Computed values

[ωB97M-V/SMD//B3LYP-D4 with no outer waters] [In(C2H4NO2)(OH)(H2O)3]⁺ dissolved in water, distorted octahedral, singlet, ligand bound by 1 amine N and 1 carboxyl O; ligand, in any protonation state: glycinate: HOMO energy = -10.255 eV, LUMO energy (may be a diffuse state) = 0.152 eV, continuum solvation energy = -407.5 kJ/mol, dipole moment (about the center of mass) = 7.41 D
[r²SCAN+rVV10] clean Si(001)-2×1, band of the bend of GeH bonded to Ge and two Si (2 modes per cell) at the reacting site after the step SiH2Cl2(g) → SiHCl2* + H* (at the two atoms of one dimer (bare Ge and bare Ge)), 2.4 nm² cell (remark: not checked against measurements; this method's intensities are noisy on Si and Ge, and weak ones by twofold or more; the product may have lower forms): infrared intensity (per cell, field normal to the surface) = 0.7 km/mol
[rev-vdW-DF2//r²SCAN+rVV10] bis(1-dimethylamino-2-methyl-2-propoxo)tin adsorbed on hydroxylated α-Al2O3(0001), with 15.3 bridging OH per nm², molecularly adsorbed at 0.73 per nm² (remark: not checked against measurements; partly dissociated, with a bond stretched by over 18%): adsorption energy (negative if bound) = -1.29 eV
[transition-state theory on HSE06-D3(BJ)//r²SCAN+rVV10] α-cristobalite SiO2(101) with 4.9 single silanols per nm², reaction O-GaMe2* + O → O-GaMe(CH2)* + OH (hydrogen abstraction by a radical; following O-H* + GaMe3 → O-GaMe2* + CH4; the grafted Ga is bonded to one O and one OH of the surface), 1.63 nm² cell (remark: not checked against measurements): log10 of the rate of crossing the barrier in s⁻¹ (from the gas at 1 Torr, per free site, 300 °C) = 4.9, log10 of the rate of crossing the barrier in s⁻¹ (from the gas at 1 Torr, per free site, 400 °C) = 4.7
[HSE06 on r²SCAN geometries] amorphous InGaZnO_x (In/Ga/Zn molar ratio 5/1/6), In atom (bonded to 6 O; 2.53 Å from the defect) at interstitial H (charge -1; as a hydroxyl; nearest metals In at 2.2 Å, Zn at 2.4 Å, Zn at 2.5 Å, In at 2.5 Å and In at 2.9 Å) (remark: such values missed their lab check, which had only other elements; a learned potential made the glass; metals trap two of the electrons, and in HSE06 such forms are almost never as stable as charge +1; includes a lasting rearrangement of the glass): quadrupole coupling C_Q of ¹¹⁵In = -183 MHz
[r²SCAN+rVV10] a-TiO2 (4.1 OH/nm²), reaction Ru(tmm)(CO)3 → Ru(tmm)(CO)2* + CO (Ru(tmm)(CO)3 = tricarbonyl(trimethylenemethane)ruthenium) at a full inhibitor layer of aniline (bound by aniline + OH* → C6H6N* + H2O; 2.7 per nm²), 1.46 nm² surface unit cell (remark: not checked against measurements; one patch of a glass that a learned potential made): reaction energy (from the separated reactants to the adsorbed products) = 0.53 eV, reaction energy (from the separated reactants to the separated products) = 0.58 eV
[HSE06 on r²SCAN geometries] reduced-density amorphous InGaZnO4 (ρ = 4.75 g cm⁻³), H atom (of a hydroxyl; nearest O at 0.964 and 3.01 Å; its O has Ga at 1.88 Å (which has 3 O), In at 2.21 Å (6 O)) at an O vacancy holding two H (charge +2; as one H on metal and a hydroxyl; the missing O was bonded to 1 In, 1 Ga and 1 Zn; nearest metals Ga at 1.8 Å, In at 2.1 Å, Zn at 2.6 Å, Ga at 3.1 Å and Zn at 3.8 Å) (remark: such values missed their lab check, which had only other elements; a learned potential made the glass): quadrupole coupling C_Q of ²H = 0.307 MHz, field-gradient asymmetry η = 0.08
[r²SCAN+rVV10] coincidence interface of tetragonal MoSi2(110) with N-terminated TiN(111), coincidence-site match of 4:9 surface cells, θ = 0.1°, TiN strain 0.9%, 0.6% (remark: the same calculation in r2SCAN missed its lab check; an idealized interface; a lower structure may exist): work of adhesion = 2.82 J/m², work of separation (each face keeping its interfacial atoms) = 3.73 J/m²
[HISS] vacant Si site near the SiO2/4H-SiC interface, SiO2 on both polar faces, 3.2 Å deep in 4H-SiC, interface 1, Si-face (0001) 4H-SiC/SiO2 (remark: one site in one model; one charge is only metastable; the same calculation in HSE06 missed its lab check): transition level above valence band of 4H-SiC (-3/-4) = 3.73 eV
[optB88-vdW//rev-vdW-DF2] elementary step Ni(CH3N(CH3)CH2C(CH3)O)_ad → Ni_ad + CH3N(CH3)CH2C(CH3)O_ad on silicon-terminated NiSi2(111) (remark: this method puts whole depositions too far uphill): reaction energy (each species adsorbed separately) = 0.13 eV
[transition-state theory on rev-vdW-DF2//r²SCAN+rVV10] a-Si2N2O (NH2: 1.7 nm⁻², OH: 3.4 nm⁻², NH: 3.4 nm⁻²), reaction O-H* + Hf(NMe2)4 → O-Hf(NMe2)3* + HNMe2 (with further changes of bonds; Hf(NMe2)4 = tetrakis(dimethylamido)hafnium), 1.18 nm² periodic slab, gas held at 10 Pa (remark: this method missed its lab check on sticking probabilities; crowded by its periodic images; its edge-sharing tetrahedra may be unusually reactive; one patch of a glass that a learned potential made; other bonds change too; the adsorbed molecule has a nearly broken bond; the slab has a lower form; with estimated vibrations): log10 of the net rate per site in s⁻¹, ignoring competing reactions (150 °C) = 1.7, log10 of the net rate per site in s⁻¹, ignoring competing reactions (250 °C) = -0.4, log10 of the net rate per site in s⁻¹, ignoring competing reactions (350 °C) = -1.8, log10 of the net rate per site in s⁻¹, ignoring competing reactions (450 °C) = -2.8
[DFT (r2SCAN)] amorphous InGaZnO_x (In/Ga/Zn molar ratio 3/1/1), Ga atom (bonded to 4 O; 3.83 Å from the defect) at an O vacancy (charge +2; the missing O was bonded to 3 In; nearest metals In at 2.6 Å, In at 2.6 Å, In at 2.7 Å, In at 3.1 Å and In at 3.5 Å) (remark: not checked against measurements; a learned potential made the glass; without the cell's charged background, about 0.2 eV higher per unit of positive charge; with the core hole its sign may differ): initial-state Ga 1s binding-energy shift (relative to its element's mean in the defect-free film) = 0.17 eV, initial-state Ga 1s binding-energy shift (relative to the same atom without the defect) = 0.16 eV
[r²SCAN+rVV10] bare Co(0001), tetrakis(dimethylamido)hafnium adsorbed on a full inhibitor layer of bis(dimethylamino)dimethylsilane (bound by SiMe2(NMe2)2 → SiC6H17N2* + ½ H2; 0.7 per nm²), 1.47 nm² cell (remark: not checked against measurements; the inhibitors move aside, over an unknown barrier): molecular adsorption energy (negative if bound) = -1.89 eV
[LAK on r²SCAN geometries] amorphous InGaZnO_x (In/Ga/Zn molar ratio 1/3/2), O atom (bonded to 1 In and 3 Zn; 3.30 Å from the defect) at an O vacancy (charge +2; the missing O was bonded to 1 In, 1 Ga and 1 Zn; nearest metals Zn at 2.4 Å, In at 2.9 Å, Ga at 3.2 Å, Ga at 3.3 Å and Ga at 3.4 Å) (remark: such values missed their lab check; a learned potential made the glass): quadrupole coupling C_Q of ¹⁷O = -1.93 MHz
[r²SCAN with semicore states] a-InGaO (In:Ga = 3:1), In atom (bonded to 4 O at 2.02 to 2.09 Å), quenched sample no. 1, free of defects (remark: such values missed their lab check, which had only other elements; a learned potential made the glass): quadrupole coupling C_Q of ¹¹⁵In = -318 MHz
[r²SCAN+rVV10] SiMe3(NMe2) adsorbed on β-Si3N4(0001) with 6.0 OH and 6.0 NH per nm², molecularly adsorbed at 0.67 per nm² (remark: not checked against measurements; the surface is metastable, as it has a lower form): adsorption energy (negative if bound) = -0.94 eV
[harmonic transition-state theory on RPBE//rev-vdW-DF2] the reaction Al(iPr-amd)Cl2* → AlCl2* + iPr-amd* on Al-terminated θ-CuAl2(001), iPr-amd: N,N'-diisopropylacetamidinate (remark: the reactant is unbound in this method, so this means little): log10 of the forward rate constant in s⁻¹ (200 °C) = 8.9, log10 of the forward rate constant in s⁻¹ (300 °C) = 9.9, log10 of the forward rate constant in s⁻¹ (400 °C) = 10.5
[ωB97M-V//ωB97X-D3(BJ)] dissociative attachment of a free electron to NbCl5(AsH3) (gas phase, products NbCl4(AsH3)⁻ and Cl) (remark: not checked against measurements; far from the other functionals): thermochemical threshold energy at 0 K = 0.09 eV
[transition-state theory on ωB97M-V//PBE0-D3(BJ)] gas-phase reaction SbH2(OtBu) → SbH + tBuOH (remark: not checked against measurements; the products need a change of spin): log10 of the high-pressure rate constant in s⁻¹ (200 °C) = -8.3, log10 of the high-pressure rate constant in s⁻¹ (300 °C) = -4.5, log10 of the high-pressure rate constant in s⁻¹ (400 °C) = -1.9
[PBE0-D3(BJ)//ωB97X-D3(BJ)] Br-atom loss on electron ionization of gaseous MoClBr3 (products: MoClBr2⁺ + Br + 2 e⁻) (remark: not checked against measurements): thermochemical threshold energy at 0 K = 11.62 eV
[hybrid DFT (HSE06)] one F atom replacing one O atom in amorphous In-Zn oxide (In:Zn atomic ratio 1:5), on O site, pre-defect bond distances to Zn/In/In = 1.94/2.09/2.25 Å, EC − EF = 0, w.r.t. ½F2 and ½O2 (remark: a learned potential made the glass; not checked against measurements; one site in one model; may include the glass's own relaxation): formation energy (charge +1) = -1.49 eV
[transition-state theory on rev-vdW-DF2//r²SCAN+rVV10] OH-terminated a-MoO3 (4.1 OH/nm²) as a model for molybdenum native oxide, reaction O-[C6H11]* + MoCl5 → O-MoCl4* + [C6H11]Cl at a full inhibitor layer of 3-hexyne (bound by hexyne + H* → C6H11*; 2.7 per nm²), less one molecule per cell,, 1.46 nm² periodic slab, gas held at 10 Pa (remark: not checked against measurements; a structure isn't fully relaxed; from a constrained structure, not a true saddle; one patch of a glass that a learned potential made; with estimated vibrations): log10 of the net rate per site in s⁻¹, ignoring competing reactions (250 °C) = -15.0, log10 of the net rate per site in s⁻¹, ignoring competing reactions (400 °C) = -12.1, log10 of the net rate per site in s⁻¹, ignoring competing reactions (550 °C) = -10.2
[LC-ωPBE-D3(BJ)/SMD//B3LYP-D4] aqueous-phase Si–N bond scission by HF + H3O⁺ in the SiCN model cluster Si(NH2)3-N(CH3)SiH3, extra explicit H2O: 3, etchant: 1 mol/L, preassociated, mechanism: associative (remark: this method missed its lab check; the change with temperature is unreliable; probably overstates the barrier, as another protonated group would leave first; a lower path may exist; ωB97M-V's Si-N barriers are far below those from measured etch rates): log10 of the Eyring rate per bond in s⁻¹ (80 °C, 1 mol/L of preassociated etchant) = 6.2
[PBE0-D3(BJ)/SMD//B3LYP-D4] the aqueous cleavage of the Si-N bond of Si(NH2)3-NH2 (a cluster model of silicon nitride) by water (helped by NH3), 3 further explicit waters, etchant at 1 mol/L, an alternative to the lowest path found, associative path (remark: this method missed its lab check; ωB97M-V's Si-N barriers are far below those from measured etch rates): Gibbs energy barrier at 25 °C (largest rise from the reactants or any minimum reached first) = 57.8 kJ/mol